DFT results

1. tetragonal strontium magnesium molybdenum oxide (space group I4/m, no. 87), Li_Sr center: r²SCAN with HSE06 band edges zero-phonon line for electron capture in charge state 0 2.61 eV, structural relaxation energy after a defect of charge 0 captures an electron 1.14 eV, average vibrational quantum for electron capture by a centre of charge 0 51 meV, Huang–Rhys factor (lower bound) for electron capture in the 0 charge state 22.4, classical barrier for electron capture by multiphonon emission at a center of charge 0 0.47 eV, emission peak energy for radiative electron capture in charge state 0 1.47 eV
2. orthorhombic AuNTiZr (space group Cmcm, no. 63), gold-197 Mössbauer spectra: r2SCAN Mössbauer quadrupole splitting of gold 3.13 mm/s, EFG tensor eigenvalue V_zz for Au 29.2 ×10²¹ V/m², EFG asymmetry parameter η at the Au site 0.26
3. KAm2Br6 (space group P-31m): HSE06 computed band-gap energy 0.18 eV
4. PbSnTe2 (space group R3m), In on Sn's site: DD-RSH-CAM ε(-/+) − E_v 0.23 eV, E_c − ε(-/+) 0.20 eV